Cd1 Rh4 Y1 [F-43m]
functional: DFT (r2SCAN)
mass per unit volume: 10.04 g/cm3
energy above the lowest-energy combination of other phases: -7 meV/atom
cohesion energy: 4.95 eV/atom
DOS(EF): 0.76 per eV per atom

LiTiReO6 [P312]
functional: DFT (r2SCAN)
magnetic moment: 0.00 μB per atom

Al1 F4 H1 [R3]
functional: DFT (r2SCAN)
mass per unit volume: 2.28 g/cm3
cohesion energy: 4.68 eV/atom

Cl3 Mn1 Tl1 [Pnma]
functional: r²SCAN+U+rVV10
mean atomic volume: 24.7 Å3/atom

Bi1 O2 Rb1 [R-3m]
functional: DFT (r2SCAN)
formation energy: -1.33 eV/atom

CuMn2InTe4 [I-42m]
functional: DFT (r2SCAN)
maximum atomic magnetic moment μ_max: 4.33 μB
magnetization: 0.00 T
lowest energy among non-FM spin configurations, referenced to FM: -67 meV per magnetic atom

BaNi2Ge2 [I4/mmm]
functional: DFT (r2SCAN)
mean atomic volume: 20.3 Å3/atom

Li1 N1 O1 Ti1 [Imma]
functional: DFT (r2SCAN)
formation energy: -2.20 eV/atom